We ran r2SCAN on substitutional Co on Si sites at the (101) twin boundary of C54-TiSi₂ (ground-state site, one solute per 0.80 nm², lattice constants a < b < c) and found that its closest Co-Si separation at the solute atom is 2.36 Å, its closest Co-Ti separation at the solute atom is 2.57 Å, its atoms-in-molecules (AIM) charge of the Co solute atom is -0.39 e, its atomic magnetic moment of the Co solute, Hirshfeld partitioning is 1.55 μ_B and its Voronoi atomic volume of segregated Co is 13.1 Å3.